{"compound": "TaCl5 on clean AlN(10-10)", "system": "molecular adsorption, coverage 1.08 nm⁻²", "method": "RPBE-D3//r2SCAN+rVV10", "remark": "not checked against measurements; partly dissociated, with a bond stretched by over 18%; at best metastable, as a reacted form is lower in r2SCAN+rVV10", "adsorption energy (negative if bound) [eV]": -5.16}
{"compound": "SiBr4/Si(111):H, with each top-layer Si bonded to a single H", "system": "molecular adsorption, coverage 0.87 nm⁻²", "method": "rev-vdW-DF2//r2SCAN+rVV10", "remark": "not checked against measurements", "adsorption energy (negative if bound) [eV]": -0.34}
{"compound": "O2 adsorbed on GaN(0001), with H on three in four of the top Ga atoms", "system": "coverage 0.95 per nm², intact", "method": "RPBE-D3//r2SCAN+rVV10", "remark": "not checked against measurements; the slab has an unscreened polarization field; at best metastable, as a reacted form is lower in r2SCAN+rVV10", "adsorption energy (negative if bound) [eV]": -0.19}
{"compound": "cyclo-C(CH2)CHCHCHCH_ads at the Ir(100) surface", "method": "optB88-vdW//rev-vdW-DF2", "remark": "the same calculation in rev-vdW-DF2 missed its lab check", "adsorption energy E_ads (negative = bound) [eV]": -4.14, "E_f (vs. CH4(g), H2(g)) [eV]": 3.63}
{"compound": "SiH2(NEt2)2 adsorbed on bare In0.5Ga0.5As(110)", "system": "molecular adsorption, coverage 0.51 nm⁻²", "method": "RPBE-D3//r2SCAN+rVV10", "remark": "the same calculation in r2SCAN+rVV10 missed its lab check; the alloy is an ordered stand-in", "adsorption energy (negative if bound) [eV]": -0.84}
{"compound": "HNMe2 adsorbed on bare Ni(100)", "system": "molecular adsorption, coverage 1.04 nm⁻²", "method": "vdW-DF2", "remark": "the same calculation in r2SCAN+rVV10 missed its lab check", "adsorption energy (negative if bound) [eV]": -1.02}
{"compound": "CH3 adsorbed on Al/Rh-terminated RhAl(110) precovered with 3.0 CH2CHCH2 per nm²", "system": "1.01 nm² cell", "method": "rev-vdW-DF2", "remark": "this method missed its lab check on clean surfaces", "adsorption energy E_ads (negative = bound) [eV]": -1.86, "ΔE_ads relative to the clean surface (positive = weaker adsorption) [eV]": 0.07}
{"compound": "atomic Cl adsorbed on Ni/Si-terminated NiSi(111) precovered with 1.9 Me-amd per nm²", "system": "1.54 nm² cell, Me-amd: N,N'-dimethylacetamidinate", "method": "rev-vdW-DF2", "remark": "this method missed its lab check on clean surfaces; the layer rearranges into a higher form than its reference, and a lower one may exist; the search may have missed a lower arrangement of the layer", "adsorption energy E_ads (negative = bound) [eV]": -3.71}
{"compound": "SiH3CH3 adsorbed on Si-terminated tetragonal MoSi2(112) precovered with 5.6 I per nm²", "system": "1.24 nm² cell", "method": "rev-vdW-DF2", "remark": "this method missed its lab check on clean surfaces; the surface itself rearranges; the search may have missed a lower arrangement of the layer", "adsorption energy E_ads (negative = bound) [eV]": -0.28, "ΔE_ads relative to the clean surface (positive = weaker adsorption) [eV]": 0.03}
{"compound": "AlH3(N(CH3)3) adsorbed on Al-terminated Al3Ti(110) precovered with 6.4 I per nm²", "system": "surface cell area 1.4 nm²", "method": "r2SCAN+rVV10//rev-vdW-DF2", "remark": "the same calculation in rev-vdW-DF2 missed its lab check on clean surfaces; an adsorbed state may be short-lived; the layer has a lower arrangement that the search missed", "adsorption energy E_ads (negative = bound) [eV]": -1.35}
{"compound": "Zn(C2H5)2 adsorbed on Rh(111) precovered with 15.9 Zn per nm²", "system": "1.01 nm² cell", "method": "optB88-vdW//rev-vdW-DF2", "remark": "the same calculation in rev-vdW-DF2 missed its lab check on clean surfaces", "adsorption energy E_ads (negative = bound) [eV]": -0.57}
{"compound": "trisilylamine adsorbed on α-cristobalite SiO2(101) with 4.9 Si-CH3 per nm²", "system": "molecular adsorption, coverage 0.61 nm⁻²", "method": "r2SCAN+rVV10", "remark": "not checked against measurements", "adsorption energy (negative if bound) [eV]": -0.34}
{"compound": "MoHCp(CO)3 adsorbed on Mo(110) precovered with 9.1 NH per nm²", "system": "surface cell area 1.75 nm²", "method": "RPBE//rev-vdW-DF2", "remark": "the same calculation in rev-vdW-DF2 missed its lab check on clean surfaces; an adsorbed state may be short-lived; it may split as it lands; the layer has a lower arrangement that the search missed", "adsorption energy E_ads (negative = bound) [eV]": -1.10, "ΔE_ads relative to the clean surface (positive = weaker adsorption) [eV]": 1.79}
{"compound": "SiMe3Cl adsorbed on fluorinated rutile GeO2(110), with 5.6 terminal F and 5.6 bridging F per nm²", "system": "molecular adsorption, coverage 0.93 nm⁻²", "method": "ωB97M-V//r2SCAN+rVV10", "remark": "not checked against measurements; depends on the slab's thickness", "adsorption energy (negative if bound) [eV]": -0.45}
{"compound": "CO2(ads) on O-precovered Ru(10-15) with an O areal density of 14.8 × 10^14 cm⁻²", "system": "surface cell area 1.35 nm²", "method": "RPBE//rev-vdW-DF2", "remark": "the same calculation in rev-vdW-DF2 missed its lab check on clean surfaces; the search may have missed a lower arrangement of the layer", "adsorption energy E_ads (negative = bound) [eV]": 0.40}
{"compound": "Ni(PF3)4(ads) on (Al,Ni)-terminated NiAl(110) with C2H5(ads) already present at 4.9 nm⁻²", "system": "surface cell area 1.64 nm²", "method": "rev-vdW-DF2", "remark": "this method missed its lab check on clean surfaces", "adsorption energy E_ads (negative = bound) [eV]": -0.48, "ΔE_ads relative to the clean surface (positive = weaker adsorption) [eV]": -0.03}